Within rev-vdW-DF2, an ordered monolayer of the phosphonic acid C12H11O3P (R-PO(OH)2 → RPO3H* + ½ H2, R = biphenyl-4-yl) on Cu(111) (clean surface) (3.64 molecules per nm², 1 per cell) (remark: not checked against measurements) is found to have a reaction energy per molecule (from the uncoated surface and the gas, negative if favourable) of -1.94 eV, a reaction energy per area (from the uncoated surface and the gas, negative if favourable) of -7.1 eV/nm² and a work function of the uncoated surface of 5.07 eV.